| formula | symmetry | system | method | remark | substitution energy E_sub [eV] |
|---|---|---|---|---|---|
| Al5PAsSb3 | R3m | Si substituting for Al (next to 3 P and 1 Sb), 1 in 20 | r²SCAN+rVV10 | - | 1.99 |
| Sr2IrPt3Ga4 | C222 | In substituting for Ga (site 3 of 3), 1 in 12 | DFT (PBEsol) | - | 0.87 |
| LaPd8Cu4 | C2/m | Cd substituting for Pd (12-fold site), 1 in 16 | optPBE-vdW | doubtful: it includes the strain energy of another functional's geometry | -0.24 |
| Bi2Ge3O9 | P6_3/m | W dopant on a Bi site (W_Bi), on 1 of 4 sublattice sites | DFT-LDA | doubtful: it includes the strain energy of another functional's geometry | 2.89 |
| TaTiMo2Al12 | Fmmm | Si dopant on an Al site (Si_Al) (next to 8 Al and 4 Mo), on 1 of 24 sublattice sites | r2SCAN meta-GGA | - | 0.77 |
| InGa3Al2As6 | P1 | Ge dopant on an As site (Ge_As) (site 6 of 6), on 1 of 12 sublattice sites | PET-OMat-S+D3(BJ) (machine-learned potential) | - | 1.34 |
| CuSbTe | P2_13 | S dopant on a Te site (S_Te), on 1 of 8 sublattice sites | PET-OMAD-S (machine-learned potential) | - | -0.16 |
| CoAl5 | P-3m1 | Ge dopant on an Al site (Ge_Al) (site 2 of 3), on 1 of 20 sublattice sites | TM | doubtful: it includes the strain energy of another functional's geometry | 0.19 |
| Sn3GeSi2 | Cm | Pb dopant on a Sn site (Pb_Sn) (site 2 of 6), on 1 of 18 sublattice sites | DFT-LDA | doubtful: it includes the strain energy of another functional's geometry | 0.44 |
| ScPdNi4 | F-43m | Y dopant on a Sc site (Y_Sc), on 1 of 4 sublattice sites | SevenNet-0 (machine-learned potential) | - | 0.02 |
| Zn2GeSiAs4 | I-42m | Al substituting for Si, 1 in 4 | DFT-LDA | doubtful: it includes the strain energy of another functional's geometry | -0.52 |
| TiWRu3Co3 | P-4m2 | Mg dopant on a Ti site (Mg_Ti), on 1 of 4 sublattice sites | OFR2 | doubtful: it includes the strain energy of another functional's geometry | 2.13 |
| SiSn | Pm | As substituting for Sn (site 3 of 6), 1 in 12 | HSE06 hybrid DFT | doubtful | -0.08 |
| chalcopyrite ZnSnP2 | I-42d | Ni substituting for Zn, 1 in 8 | DFT (PBEsol) | - | 0.54 |
| Y2HfN3 | I4/mmm | Ta dopant on an Y site (Ta_Y), on 1 of 10 sublattice sites | r²SCAN-L | doubtful: it includes the strain energy of another functional's geometry | 1.88 |
| 6H-SiC | P6_3mc | Te dopant on a Si site (Te_Si) (site 1 of 3), on 1 of 24 sublattice sites | HSE06 hybrid DFT | - | 7.99 |